Within r2SCAN + T-matrix and Boltzmann transport, Bi on Si's site in 3C-SiC [F-43m] (charge +1, no free-carrier scattering, 1e20 defects/cm³) (remark: this method missed its lab check on dopants that give free carriers) is found to have a mean phonon-defect scattering rate from the mass change alone (2 THz) of 4.7 ns⁻¹, a mean phonon-defect scattering rate from the mass change alone (3 THz) of 72 ns⁻¹, a mean phonon-defect scattering rate from the mass change alone (4 THz) of 910 ns⁻¹, a mean phonon-defect scattering rate from the mass change alone (6 THz) of 120 ns⁻¹, a mean phonon-defect scattering rate from the mass change alone (8 THz) of 63 ns⁻¹ and a mean phonon-defect scattering rate from the mass change alone (12 THz) of 63 ns⁻¹.
Within PBEsol (partly with r2SCAN force constants) + T-matrix and Boltzmann transport, Ti on Hf's site in monoclinic HfO2 [P21/c] (neutral, 1e20 defects/cm³) (remark: the same calculation in r2SCAN missed its lab check; the host's anharmonic force constants fit less well than usual) is found to have a mean phonon-defect scattering rate from the mass change alone (1.5 THz) of 0.59 ns⁻¹, a mean phonon-defect scattering rate from the mass change alone (2 THz) of 1.8 ns⁻¹, a mean phonon-defect scattering rate from the mass change alone (3 THz) of 11 ns⁻¹, a mean phonon-defect scattering rate from the mass change alone (4 THz) of 35 ns⁻¹, a mean phonon-defect scattering rate from the mass change alone (6 THz) of 49 ns⁻¹ and a mean phonon-defect scattering rate from the mass change alone (8 THz) of 30 ns⁻¹.
Within r2SCAN + T-matrix and Boltzmann transport, P incorporated on the Al sublattice (PAl) in wurtzite AlN [P6$_3$mc, no. 186] (charge q = 0, n$_{def}$ = 1×10²⁰ cm⁻³) (remark: this method missed its lab check) is found to have a mean phonon-defect scattering rate from the mass change alone (2 THz) of 0.0025 ns⁻¹, a mean phonon-defect scattering rate from the mass change alone (3 THz) of 0.014 ns⁻¹, a mean phonon-defect scattering rate from the mass change alone (4 THz) of 0.047 ns⁻¹, a mean phonon-defect scattering rate from the mass change alone (6 THz) of 0.37 ns⁻¹, a mean phonon-defect scattering rate from the mass change alone (8 THz) of 2.5 ns⁻¹ and a mean phonon-defect scattering rate from the mass change alone (12 THz) of 2.9 ns⁻¹.
Within HSE06 (partly with r2SCAN force constants) + T-matrix and Boltzmann transport, Sb incorporated on the Ga sublattice (SbGa) in alpha-Ga$_2$O$_3$ (charge q = 0, n$_{def}$ = 1×10²⁰ cm⁻³) (remark: the same calculation in r2SCAN missed its lab check) is found to have a mean phonon-defect scattering rate from the mass change alone (1.5 THz) of 0.17 ns⁻¹, a mean phonon-defect scattering rate from the mass change alone (2 THz) of 0.69 ns⁻¹, a mean phonon-defect scattering rate from the mass change alone (3 THz) of 9.3 ns⁻¹, a mean phonon-defect scattering rate from the mass change alone (4 THz) of 33 ns⁻¹, a mean phonon-defect scattering rate from the mass change alone (6 THz) of 23 ns⁻¹ and a mean phonon-defect scattering rate from the mass change alone (8 THz) of 23 ns⁻¹.